{"compound": "NaCa2AgBr6", "space_group": "R3, rhombohedral", "method": "GGA-PBEsol", "volume per atom [A^3/atom]": 29}
{"compound": "CdPbAsSb", "space_group": "Cc, monoclinic", "method": "GGA-PBEsol", "remark": "without LO-TO splitting", "highest-frequency Γ mode without LO–TO splitting [cm^-1]": 196}
{"compound": "LuB2C2", "space_group": "I4/mcm, tetragonal", "method": "GGA-PBEsol", "remark": "without LO-TO splitting", "highest-frequency Γ mode without LO–TO splitting [cm^-1]": 1388}
{"compound": "CsScS2O8", "space_group": "P-3m1", "method": "r²SCAN+D3(BJ)-ATM", "volume per atom [A^3/atom]": 17}